{"compound": "monoclinic Sn2Ge3Te5", "space_group": "Cm, monoclinic", "method": "r2SCAN", "lattice parameter a [Å]": 7.886, "lattice parameter b [Å]": 4.302, "unit cell dimension c [Å]": 17.82}
{"compound": "NbAu3", "space_group": "P4/mmm", "method": "r2SCAN", "lattice parameter a [Å]": 2.916, "unit cell dimension c [Å]": 8.230}
{"compound": "Ba3InSb2O9", "space_group": "P-3m1", "system": "Cs substituting for Ba (site 1 of 2), 16.7% Cs", "method": "r2SCAN", "lattice parameter a [Å]": 5.898, "unit cell dimension c [Å]": 7.176, "average distance from the dopant site to its 12 nearest neighbors [Å]": 2.985, "lattice volume change on a per-atom basis [%]": -1.288}
{"compound": "Ti5Ge3", "space_group": "P63/mcm", "system": "W substituting for Ti (8-fold site), 1 in 20", "method": "r2SCAN", "lattice parameter a [Å]": 7.543, "unit cell dimension c [Å]": 5.191, "average distance from the dopant site to its 8 nearest neighbors [Å]": 2.653, "lattice volume change on a per-atom basis [%]": -0.238}
{"compound": "trigonal Al3Ta5C", "space_group": "P-31m, trigonal", "method": "r2SCAN", "lattice parameter a [Å]": 7.764, "unit cell dimension c [Å]": 5.312}
{"compound": "orthorhombic Ga4NAs3", "space_group": "Amm2, orthorhombic", "system": "zinc incorporated on the gallium sublattice (next to 2 N), substitution level 1/16", "method": "r2SCAN", "lattice parameter a [Å]": 3.803, "lattice parameter b [Å]": 7.659, "unit cell dimension c [Å]": 10.75, "average distance from the dopant site to its 2 nearest neighbors [Å]": 2.367, "lattice volume change on a per-atom basis [%]": -0.265}
{"compound": "rhombohedral In3Se4", "space_group": "R-3m, rhombohedral", "expt.": "a = 3.964, c = 39.59 Å (layered rhombohedral)", "method": "r²SCAN+D3(BJ)", "lattice parameter a [Å]": 3.995, "unit cell dimension c [Å]": 38.28, "crystal density [g/cc]": 6.217, "nearest-neighbor distance averaged over all atoms [Å]": 2.724, "mean interlayer spacing ⟨d⟩ [Å]": 12.76}
{"compound": "rhombohedral Ba3SbO6", "space_group": "R-3, rhombohedral", "method": "r2SCAN", "lattice parameter a [Å]": 6.390, "unit cell dimension c [Å]": 14.86}